First-principles data

Formula, Symmetry, Functional, Remark, Enthalpy of mixing ΔH_mix from the C2/m end members Sc5SiSe5 and Sc5SiS5 [meV per atom]
Sc5SiSe4S, C2/m, vdW-DF2, doubtful: it includes the strain energy of another functional's geometry, 5.347